First-principles data

Q: What does the study of doping limits (r2SCAN, against HSE06's band edges) give for Cu3ScSe3 (R-3)?
A: The n-type pinning energy below the CBM is 1.30 eV and the E_pin(p-type) − E_VBM is -0.31 eV.

Q: What does the study of doping limits (r2SCAN, against HSE06's band edges) give for Cu5GeO4 (P2_1/c)?
A: The n-type pinning energy below the CBM is -0.07 eV and the E_pin(p-type) − E_VBM is 0.00 eV.

Q: What does the study of doping limits (r2SCAN, against HSE06's band edges) give for ordered Hg0.2Cd0.8S (R3m)?
A: The n-type pinning energy below the CBM is -0.485 eV and the E_pin(p-type) − E_VBM is 0.22 eV.

Task: estimate the the study of doping limits (r2SCAN, against HSE06's band edges) result for AgCd2GaO4 (I-42m).
Answer: n-type pinning energy below the CBM -0.97 eV, E_pin(p-type) − E_VBM 1.51 eV and minimum of the electron and hole doping limits -0.97 eV

Q: What does the study of doping limits (r2SCAN, against HSE06's band edges) give for MgNb4O10 (P1)?
A: The n-type pinning energy below the CBM is 0.25 eV and the E_pin(p-type) − E_VBM is 0.49 eV.

Q: What does the study of doping limits (r2SCAN+rVV10, against HSE06's band edges) give for AgCuZnSnTe4 (I-4)?
A: The n-type pinning energy below the CBM is 0.27 eV and the E_pin(p-type) − E_VBM is -0.07 eV.

Task: estimate the the study of doping limits (r2SCAN+rVV10, against HSE06's band edges) result for CuLa2CsSe4 (Cmcm).
Answer: n-type pinning energy below the CBM 0.17 eV, E_pin(p-type) − E_VBM -0.02 eV and minimum of the electron and hole doping limits -0.02 eV

Q: What does the study of doping limits (r2SCAN+rVV10, against HSE06's band edges) give for GaInO3 II?
A: The n-type pinning energy below the CBM is -1.61 eV and the E_pin(p-type) − E_VBM is 1.11 eV.

Task: estimate the the study of doping limits (r2SCAN, against HSE06's band edges) result for triclinic CaGe2O5.
Answer: n-type pinning energy below the CBM 0.19 eV and E_pin(p-type) − E_VBM 1.13 eV

Task: estimate the the study of doping limits (r2SCAN, against HSE06's band edges) result for zinc-blende CuBr.
Answer: n-type pinning energy below the CBM 1.88 eV

Task: estimate the the study of doping limits (r2SCAN+rVV10, against HSE06's band edges) result for Al2Cd5Te8 (I-4m2).
Answer: n-type pinning energy below the CBM 0.40 eV, E_pin(p-type) − E_VBM 0.45 eV and minimum of the electron and hole doping limits 0.40 eV

Q: What does the study of doping limits (r2SCAN, against HSE06's band edges) give for CuGeAsS (R3m)?
A: The n-type pinning energy below the CBM is -0.476 eV and the E_pin(p-type) − E_VBM is -0.77 eV.

Q: What does the study of doping limits (r2SCAN, against HSE06's band edges) give for Sn3RbAs3 (Pnma)?
A: The n-type pinning energy below the CBM is -0.13 eV, the E_pin(p-type) − E_VBM is -0.28 eV and the minimum of the electron and hole doping limits is -0.28 eV.

Q: What does the study of doping limits (r2SCAN, against HSE06's band edges) give for ZnCu2SiTeS3 (Cm)?
A: The n-type pinning energy below the CBM is 1.20 eV, the E_pin(p-type) − E_VBM is 0.05 eV and the higher of the two doping limits, each measured into the gap from its band edge is 1.20 eV.

Task: estimate the the study of doping limits (r2SCAN, against HSE06's band edges) result for InPrO3 (P6_3cm).
Answer: n-type pinning energy below the CBM -0.71 eV, E_pin(p-type) − E_VBM 0.93 eV and minimum of the electron and hole doping limits -0.71 eV

Q: What does the study of doping limits (r2SCAN+rVV10, against HSE06's band edges) give for SnHgTl2Te4 (I-42m)?
A: The n-type pinning energy below the CBM is -0.17 eV.